Calculated properties

Compound  Space group  System  Functional  Remark  Density of states N(E) averaged over approximately EF ± 0.4 eV [states/eV per atom]
Sc₄Sb₃Se  No. 65  Sn substitutional on Sb (site 1 of 2), substitution level 1/12  PBEsol  -  0.318
delafossite PtCoO₂  -  Cu substitutional on Pt, substitution level 1/7  r²SCAN-L  doubtful: the average over energy may be far from the value at the Fermi level itself, and can even change the other way  0.175